tetragonal Sc4Ru3Si(110) slab [P4/mmm, #123], t_film = 11.4 Å / SevenNet-l3i5 (machine-learned potential) / specific surface energy 1.32 J m-2
trigonal SrMg5P4 [P-3m1, #164] / HSE06 / calculated energy band gap 1.89 eV
tetragonal BaMgCu(100) slab [P4/nmm, #129], t_film = 4.3 Å / PBEsol / work function 2.53 eV
cubic HfNbMnCo(110) slab [F-43m, #216], t_film = 4.3 Å / HSE06 / work function 4.15 eV
trigonal Au4In3Sb3 [P3m1, #156] / BEEF-vdW / calculated energy band gap 0.00 eV
monoclinic ordered Ga0.75Al0.25P0.5Sb0.5 [Pm, #6], neutral phosphorus-on-antimony antisite defect (PSb) (next to 4 Ga), supercell size: 32 atoms / GW (G₀W₀@r2SCAN) / calculated largest energy gap near the Fermi level 0.660 eV / calculated E_LUMO − E_HOMO 0.660 eV
Co3Si [I4/mcm], (101) surface, 8.0 Å film / HSE06 / density of states N(E) averaged over approximately EF ± 0.2 eV 0.186 states/eV per atom / spin polarization near the Fermi level 71.94 % / largest on-site spin moment 2.134 μ_B
orthorhombic AgCuAu2Sn2(010) slab [Cmme, #67], t_film = 6.6 Å / HSEsol / calculated energy band gap 0.00 eV
NiCo [P2/m] / r2SCAN+rVV10 / density of states N(E) averaged over approximately EF ± 0.4 eV 0.971 states/eV per atom / spin polarization near the Fermi level -72.46 % / largest on-site spin moment 1.965 μ_B; vs experimental value: NiCo (Fm-3m): ordered moment 1.8 μB (for Co, neutron diffraction)
triclinic ThTa2O7 [P-1, #2], neutral oxygen vacancy (VO) (site 4 of 7), supercell size: 40 atoms / DD-r2SCANH / calculated E_LUMO − E_HOMO 0.000 eV
monoclinic FeNiSe4 [P2_1/c, #14] / PBEsol / density of states N(E) averaged over approximately EF ± 0.4 eV 0.657 states/eV per atom / largest on-site spin moment 0.030 μ_B / spin polarization near the Fermi level 0.12 %
tetragonal Co5Pt4(100) slab [I4/mmm, #139], t_film = 7.8 Å / HSE06 / calculated energy band gap 0.00 eV